optB88-vdW run on (11-20) B₂NP surface (No. 160), t_film = 7.2 Å (remark: doubtful: it includes the strain energy of another functional's geometry) finished: surface energy γ = 0.71 J/m^2
DFT-PBE run on (111) Cu surface, t_film = 16.8 Å finished: surface energy γ = 1.26 J/m^2; vs measured: Cu (Fm-3m): mean surface energy 1.725 J/m² (crystal-vapour)
MEAM (force field) run on (10-10) PdCo₂ surface (No. 194), t_film = 14.5 Å finished: surface energy γ = 1.99 J/m^2
DFT (LDA) run on (010) Mo₂AsP surface (No. 26), t_film = 19.2 Å (remark: doubtful: it includes the strain energy of another functional's geometry) finished: surface energy γ = 2.62 J/m^2
PET-OMAD-S (machine-learned potential) run on (11-20) In₅N₂As₃ surface (No. 160), t_film = 4.0 Å finished: surface energy γ = 0.33 J/m^2
MACE-MPA-0 (machine-learned potential) run on (11-20) PtCoOSe surface (No. 160), t_film = 6.3 Å finished: surface energy γ = 0.22 J/m^2
DFT (r2SCAN) run on YLuO3 (P3m1), (11-20) surface, 7.3 Å film finished: surface energy γ = 1.63 J/m^2
DFT-PBE run on (100) monoclinic Ga₂O₃ surface, t_film = 17.9 Å (remark: doubtful: it includes the strain energy of another functional's geometry) finished: surface energy γ = 0.39 J/m^2
MACE-MPA-0 (machine-learned potential) run on (010) Fe₂SbAsS₂ surface (No. 7), t_film = 5.8 Å finished: surface energy γ = 0.74 J/m^2
DFT (LDA) run on (001) bcc In surface, t_film = 9.3 Å (remark: doubtful: it includes the strain energy of another functional's geometry) finished: surface energy γ = 0.58 J/m^2; vs measured: In (phase not stated): mean surface energy 0.674 J/m² (high temperature, printed temperature unit doubtful)
PET-OMAD-S (machine-learned potential) run on (100) W₅Mo₂ surface (No. 69), t_film = 4.8 Å finished: surface energy γ = 4.07 J/m^2
DFT (r2SCAN) run on (001) NiS surface (No. 225), t_film = 14.0 Å (remark: doubtful: it includes the strain energy of another functional's geometry) finished: surface energy γ = 0.50 J/m^2
DFT-PBEsol run on (111) L12 Cu₃Au surface (No. 221), t_film = 4.3 Å finished: surface energy γ = 1.37 J/m^2
DFT-PBE run on (11-20) IrPtAu₂ surface (No. 187), t_film = 4.1 Å (remark: doubtful: it includes the strain energy of another functional's geometry) finished: surface energy γ = 1.45 J/m^2
PET-MAD-S 1.6 (machine-learned potential) run on (11-20) In₃P₂Sb surface (No. 156), t_film = 6.5 Å finished: surface energy γ = 0.60 J/m^2
DFT-PBE run on (100) MgTaNbO₆ surface (No. 102), t_film = 4.8 Å finished: surface energy γ = 0.84 J/m^2
LDA (VWN) run on (0001) A-type Y₂O₃ surface, t_film = 11.6 Å (remark: doubtful: it includes the strain energy of another functional's geometry) finished: surface energy γ = 1.12 J/m^2; vs measured: Y2O3 (cubic, Ia-3): mean surface energy 1.66 J/m² (surface enthalpy)
MACE-MPA-0 (machine-learned potential) run on TiVO4 (Cmmm), (100) surface, 6.4 Å film finished: surface energy γ = 0.21 J/m^2
DFT (r2SCAN) run on (110) CdHgS₂ surface (No. 31), t_film = 14.6 Å finished: surface energy γ = 0.30 J/m^2
AM05 run on (111) Ag surface, t_film = 12.0 Å (remark: doubtful: it includes the strain energy of another functional's geometry) finished: surface energy γ = 0.89 J/m^2; vs measured: Ag (Fm-3m): mean surface energy 1.12 J/m² (solid at melting point)
RPBE run on (100) TiNiSi₂ surface (No. 31), t_film = 3.8 Å (remark: doubtful: it includes the strain energy of another functional's geometry) finished: surface energy γ = 1.21 J/m^2
PW91 run on (11-20) Ga₂PSb surface (No. 156), t_film = 8.3 Å (remark: doubtful: it includes the strain energy of another functional's geometry) finished: surface energy γ = 0.36 J/m^2
DFT-PBE run on (001) B20 RuGe surface (No. 198), t_film = 9.8 Å finished: surface energy γ = 1.61 J/m^2
DFT (r2SCAN) run on Sc3AlN4 (R-3m), (11-20) surface, 7.7 Å film finished: surface energy γ = 2.93 J/m^2